Calculated properties

reaction H2* + Cl* → HCl* + H* on Al-terminated RuAl(100) precovered with 5.6 Cl per nm², 1.07 nm² cell; optB88-vdW//rev-vdW-DF2 (remark: the same calculation in rev-vdW-DF2 missed its lab check on clean surfaces' barriers; the search may have missed a lower arrangement of the layer; it binds differently on the clean surface; the clean surface's value is doubtful); TS energy shift, covered minus clean surface, gas-referenced: 0.06 eV